* boron nitride (BN) in F-43m, (110) facet, thickness t = 6.4 Å: DFT-PBE computed band gap 2.22 eV [measured: bulk BN (cubic, F-43m): band gap 6.4 eV]
* C1 Ge4 Si5 in I-4m2: DFT-PBE density of states within about 0.4 eV of the Fermi energy 0.097 states/eV per atom
* ordered Ga0.5Al0.5Sb in R3m, (11-20) facet, thickness t = 4.4 Å: PBE0@PBE ionization potential 5.65 eV
* CrB-type calcium monosilicide: DFT-PBEsol density of states within about 0.4 eV of the Fermi energy 0.425 states/eV per atom
* Au in Im-3m: r2SCAN+D4 density of states within about 0.4 eV of the Fermi energy 0.270 states/eV per atom
* Al3 As2 In3 P2 Sb2 in Cm: DFT-PBE (remark: doubtful: it includes the strain energy of another functional's geometry) mixing enthalpy with respect to Cm In3Al3P4As2 and Cm In3Al3Sb4As2 9.315 meV per atom
* Mg5ZnO6 in P2/m, N substituting for O (site 3 of 4), 8.33% N: DFT-PBE total magnetization of the cell 0.999 Bohr magnetons, maximum spin magnetic moment on a single atom 0.394 Bohr magnetons
* WMoSTe3 in Cm, sheet, 1 layer: r2SCAN+rVV10 (remark: doubtful) electron affinity 4.09 eV
* Mo2 Nb1, (10-10)-oriented film, ≈12-Å-thick layer, film plane {211} in the underlying cubic frame: DFT-r2SCAN density of states within about 0.2 eV of the Fermi energy 0.665 states/eV per atom
* ordered BiSbSe1.5Te1.5 in Pm, 2D sheet, 1-layer slab: PBE+D3(BJ) ΔHf -0.15 eV atom⁻¹
* ordered Ge0.5Si0.5C in R3m, (11-20) facet, 7.9 Å thick hydrogen-passivated film: HSE06@PBE ionization potential 5.39 eV
* CuS2 in Pa-3, (001) surface, 11.4 Å film: DFT-PBEsol density of states within about 0.2 eV of the Fermi energy 0.447 states/eV per atom
* ordered In0.5Ga0.5S0.5Se0.5 in R3m: PBE+D3(BJ) conduction-band effective mass 0.12 m0
* Al1 In1 O3 in R32, Si(In), 1 out of 8: PBE+D3(BJ) (remark: doubtful: it includes the strain energy of another functional's geometry) substitutional energy -1.33 eV
* TiAl3-type VPd3, (100) facet, thickness t = 3.8 Å: MEAM (force field) surface energy γ 2.16 J m⁻²
* ordered CuGa0.5In0.5O2 in P-3m1, Cd(In), 1 out of 4: RPBE (remark: doubtful: it includes the strain energy of another functional's geometry) substitutional energy 1.78 eV
* MgLa6In in Cm, (010) surface, 7.5 Å film: DFT-PBE nearest-neighbor distance averaged over all atoms 3.373 Å, slab thickness between the outermost nuclei 5.676 Å, shortest interatomic contact 3.274 Å
* Ga1 Ni1 Ti1 in P-62m, (10-10) facet, thickness t = 17.4 Å: PET-OMat-S (machine-learned potential) surface energy γ 2.11 J m⁻²
* Al8 Mo1 Ti3 in Imm2: DFT-r2SCAN density of states within about 0.4 eV of the Fermi energy 0.517 states/eV per atom
* Ag4 Hf1 S4 in I-42m: DFT-PBE lattice parameter along the a axis 6.119 Å, unit-cell parameter c 11.37 Å
* In2GaPAs2 in Imm2, Ti substituting for In (next to 4 As), 1 in 10: r2SCANh (remark: doubtful) total magnetization of the cell 1 Bohr magnetons
* ordered In0.75Ga0.25P in Cm, (010) facet, thickness t = 8.1 Å: HSE06@PBE electron affinity 3.54 eV
* ordered MgGe0.5Si0.5O3 in R3, Fe(Ge), 1 out of 4: DFT-PBE substitutional energy 1.58 eV
* S1 Se1 Sn1, As(Se) in a sheet, dopant: As, 8.33%: PW91 total magnetization of the cell 1 Bohr magnetons, maximum spin magnetic moment on a single atom 0.310 Bohr magnetons